La2O3 (0001) (hexagonal, hydroxylated, 10.0 OH/nm²), reaction O-AlMeCl* + H2O → O-AlCl(OH)* + CH4 (co-reactant's ligand exchange; following O-H* + AlMe2Cl → O-AlMeCl* + CH4; the grafted Al is bonded to one O and one OH of the surface), 1.20 nm² surface cell
functional: HSE06-D3(BJ)//r2SCAN+rVV10
remark: r2SCAN+rVV10 missed its lab check on barriers; a higher saddle may lie on the way; the barrier may be largely the molecule's release from another site; the saddle covers only a later part of the step
activation barrier (from the adsorbed state): 1.31 eV
transition-state energy (relative to the separated reactants): 0.45 eV

bare β-Si3N4(10-10), etch step HBr(g) → Br (on 1 Si) + H (on 1 N) (HBr splitting its H-Br bond, starting over Si and N), 1.32 nm² cell
functional: rev-vdW-DF2//r2SCAN+rVV10
remark: not checked against measurements
activation barrier (from the adsorbed state): 0.24 eV
transition-state energy (relative to the separated reactants): -0.47 eV
reverse barrier: 1.56 eV

HfB2 (P6/mmm, No. 191), Sc replacing Hf (Sc_{Hf})
functional: optB86b-vdW on r2SCAN geometries
remark: not checked against measurements; may not be converged with the cell's size
solution energy (against bulk Sc and bulk Hf): -0.13 eV

hydroxylated wurtzite ZnO(0001) surface with 5.6 OH per nm² in bridge sites, surface O atom (bonded to H and Zn, and to Al of the adsorbate; donating an H bond to O; 0.5 Å above the adsorbate-free surface's top heavy atom) beside the adsorbed product of the step O-H* + AlMe2(OiPr) → O-AlMe(OiPr)* + CH4, θ = 0.92 nm⁻²
functional: r2SCAN on r2SCAN+rVV10 geometries
remark: the slab has an unscreened polarization field; the product may have lower forms
Bader charge of O (ground state): -1.47 e
Bader charge of O (with the core hole, counting its charge): -0.89 e

cubic BN, Hf_{i} migration, path: the lowest for long-range travel, charge +4
functional: DFT-r2SCAN
remark: a rival form or path lies close; not checked against measurements
migration barrier at a hydrostatic volume change of -1.5%: 4.390 eV
migration barrier at a hydrostatic volume change of +1.5%: 4.116 eV
migration barrier at -2% biaxial strain in the (001) plane in the most favourable orientation: 4.370 eV
migration barrier at +2% biaxial strain in the (001) plane in the most favourable orientation: 3.699 eV
migration barrier at -1% strain under uniaxial stress along [110] in the most favourable orientation: 4.175 eV
migration barrier at +1% strain under uniaxial stress along [110] in the most favourable orientation: 3.957 eV

Si (Fd-3m, No. 227), As_Si at the 60° perfect dislocation, Burgers vector 1/2⟨110⟩, line along ⟨110⟩, glide plane (111), core structure: glide set, with a 5/7 ring and its core atoms paired along the line, one defect per 15.4 Å of line
functional: HSE06 on r2SCAN geometries
remark: the same calculation in r2SCAN missed its lab check
binding energy to the dislocation (positive if they attract, Fermi level 0.23 eV above the valence band): 0.27 eV
binding energy to the dislocation (positive if they attract, Fermi level 0.73 eV above the valence band): 0.27 eV

tin substituting for gallium together with added hydrogen near the amorphous HfO2/amorphous InGa3Zn2O8 interface, 1.2 Å into the a-InGa3Zn2O8 from interface 1
functional: DFT-HSE06
remark: one site in one model
net spin moment (charge state +1): 1 μB
largest Hirshfeld spin of one atom, on Sn (charge state +1): 0.39 μB

4H-SiC, Al-O pair (Al_{Si}–O_{C}), most stable configuration of each charge state
functional: DD-r2SCAN
remark: not checked against measurements
relaxation volume (charge +1, Fermi level at the valence band top): 0.9 Å³
relaxation volume (charge +1, Fermi level at the conduction band bottom): 1.4 Å³
slope of the formation energy with tensile biaxial strain in the (001) plane (charge +1, Fermi level at the valence band top): -69 meV/%
slope of the formation energy with tensile strain under uniaxial stress along [100] (charge +1, Fermi level at the valence band top): -28 meV/%

gas-phase dissociative ionization e⁻ + Hf(vinyl)(NMe2)3 → Hf(NMe2)3⁺ + C2H3 + 2 e⁻
functional: ωB97M-V//ωB97X-D3(BJ)
remark: not checked against measurements
thermochemical threshold energy at 0 K: 9.20 eV

TiAl (P4/mmm, No. 123), He at a vacancy trap on the Al sublattice, He, CN = 5 Ti + 7 Al, one Ti atom relocated from its own site to an Al site, E_sol including vacancy formation, vs He gas and the pure element Al
functional: PBEsol on rescaled r2SCAN geometries
remark: not checked against measurements; run without spin, though r2SCAN would give the crystal moments
solution energy (without zero-point energy): 4.07 eV
solution energy (with zero-point energy from r2SCAN): 4.14 eV

AlAs (F-43m), in compression along [111], other stresses relaxed
functional: RPBE
remark: past the first instability in r2SCAN
true compressive stress (at 23.5% compressive strain): 20.2 GPa
true compressive stress (at 24% compressive strain): 19.8 GPa

reaction Rh(MeCp)(chd)* → Rh(chd)* + (MeCp)* on Rh(111) precovered with 7.6 O per nm², 1.57 nm² cell, chd: 1,3-cyclohexadiene
functional: harmonic transition-state theory on optB88-vdW//rev-vdW-DF2
remark: the same calculation in rev-vdW-DF2 missed its lab check on clean surfaces' barriers; includes a transfer of charge that depends on the cell, and is probably overstated; the layer has a lower arrangement that the search missed; the search may have missed a lower arrangement of the layer; may be too fast, as any rise to the separated fragments isn't counted
log10 of the forward rate constant in s⁻¹ (200 °C): 3.1
log10 of the forward rate constant in s⁻¹ (300 °C): 4.9
log10 of the forward rate constant in s⁻¹ (400 °C): 6.1

baddeleyite-type HfO2, In-Sn pair (In_{Hf}–Sn_{Hf}), q = -1
functional: DFT-r2SCAN
remark: such values missed their lab check
initial-state O 1s binding-energy shift from the perfect crystal (one atom 1.4 Å from the defect's centre, the lower in value of 2 sorts there): -0.23 eV
initial-state O 1s binding-energy shift from the perfect crystal (one atom 1.4 Å from the defect's centre, the higher in value of 2 sorts there): -0.16 eV
initial-state O 1s binding-energy shift from the perfect crystal (one atom 2.4 Å from the defect's centre): -0.21 eV
initial-state O 1s binding-energy shift from the perfect crystal (one atom 2.5 Å from the defect's centre): -0.46 eV
initial-state O 1s binding-energy shift from the perfect crystal (one atom 2.9 Å from the defect's centre, the lower in value of 2 sorts there): -0.27 eV
initial-state O 1s binding-energy shift from the perfect crystal (one atom 2.9 Å from the defect's centre, the higher in value of 2 sorts there): 0.02 eV

CoCp2 adsorbed on bare Ta(110), coverage 0.81 per nm², reacted: split into CoC10H9 (on Ta) and H (on Ta), 3 Co-C and 2 C-H bonds opened and 1 Co-H bond formed
functional: r2SCAN+rVV10
remark: this method missed its lab check; other products may be lower
reactive adsorption energy from the gas (negative if exothermic): -5.83 eV

pristine Mo(110), band of the antisymmetric C-H stretch of CH3 bonded to N (2 modes per cell) at the reacting site after the step NMe2* → NMe* + CH3* (earlier: NMe2 is adsorbed alone), cell area 1.1 nm²
functional: DFT-PBEsol
remark: the product may have lower forms
mean length of the stretching bonds: 1.106 Å

forward reaction of the aqueous equilibrium Si(OH)2(CH3)(OSi(OH)3) + H2O2 ⇌ Si(OH)2(CH3)(OOH) + Si(OH)4, 1 molar in pure water, molecules treated as undissociated, explicit solvent omitted
functional: r2SCAN-D4/SMD//B3LYP-D4
remark: checked against only a few measurements
Gibbs energy of reaction at 25 °C: 22.6 kJ/mol